At the r2SCAN on r2SCAN+rVV10 geometries level, the adsorbed product of the step HfCl4 → HfCl3* + Cl* on clean α-Al2O3(0001) (adsorbate coverage of 0.73 per nm²) (remark: the product may have lower forms) shows an adsorption-induced vacuum level shift ΔE_vac (relative to the surface without adsorbate) of 1.37 eV.